First-principles data

| compound | space group | system | functional | result |
|---|---|---|---|---|
| BiMnSe2I | C2/m | - | HSE | electronic contribution to the dielectric constant 9.14; n 3.02; birefringence magnitude 0.428; normal-incidence reflectivity from ε_∞ 0.253; electronic polarizability volume 23.9 Å³ per formula unit |
| La3BiO4Se3 | Amm2 | - | r²SCAN | highest linear electro-optical (Pockels) coefficient 25.8 pm/V; maximum n³r 401 pm/V; maximum electro-optic figure of merit n³r/ε (ε along the field) 23.1 pm/V |
| Sc2VMoO6 | R3 | at a temperature of 300 K | r2SCAN+U | frequency ω at which the normalized cumulative κ_L of 100 nm grains reaches 50% 111 cm^-1; frequency ω at which the normalized cumulative κ_L of 100 nm grains reaches 90% 259 cm^-1 |
| ordered Sn0.875Ge0.125O2 | Immm | at a temperature of 300 K | r²SCAN | frequency at which the normalised accumulated lattice thermal conductivity reaches 50% 87 cm^-1; frequency at which the normalised accumulated lattice thermal conductivity reaches 90% 196 cm^-1 |
| AgGa5S8 | P-42m | at 600 K | r²SCAN | κ_L ∥ a (within one 100 nm grain) 1.9 W/m·K; κ_L ∥ b (within one 100 nm grain) 1.9 W/m·K; κ_L ∥ c (within one 100 nm grain) 0.38 W/m·K |
| Zn3B7O13Cl boracite | - | - | r²SCAN | maximum longitudinal piezoelectric stress coefficient 0.43 C/m2; max. longitudinal piezo coefficient d 2.2 pC/N; maximum shear piezoelectric charge constant 4.3 pC/N; abs(d_h) 1.3 pC/N; maximum longitudinal piezoelectric voltage coefficient 31.0 mV m/N; largest electromechanical coupling k_t² 1.2 % |
| AgFeO4 | P-1 | at a temperature of 300 K | r2SCAN+U | lattice thermal conductivity κ_L 5.0 W/m·K; lattice thermal conductivity κ_l in the absence of isotopic disorder 5.0 W/m·K; lattice contribution to the thermal conductivity with 100 nm grains 3.6 W/m·K; lattice thermal diffusivity 1.8 mm²/s; volumetric heat capacity at constant volume 2.75 MJ/(m³ K); anharmonic linewidth/frequency (heat-capacity-weighted, %) 5.1 |
| Ba4AgSb3O12 | Im-3m | at a temperature of 300 K | r²SCAN | frequency at which the normalised accumulated lattice thermal conductivity reaches 50% 77 cm^-1; frequency at which the normalised accumulated lattice thermal conductivity reaches 90% 296 cm^-1 |